{"formula": "amorphous InGaZnO4 (cooled at 3 K/ps)", "case": "Ga atom (bonded to 4 O; 2.57 Å from the defect) at interstitial H (charge +1; as a hydroxyl; nearest metals Zn at 2.4 Å, Zn at 2.4 Å, In at 2.5 Å, Ga at 2.6 Å and Ga at 2.9 Å)", "xc": "LAK on r²SCAN geometries", "remark": "such values missed their lab check; a learned potential made the glass; includes a lasting rearrangement of the glass", "gallium-71 quadrupolar coupling C_Q [MHz]": -13.9}